First-principles data

Within RPA@r2SCAN, BaPb2F6 (Immm) is found to have a heat of formation of -3.00 eV/atom.
ZnAu2Al (P4/mmm) was studied in AM05, where its heat of formation equals -0.30 eV/atom.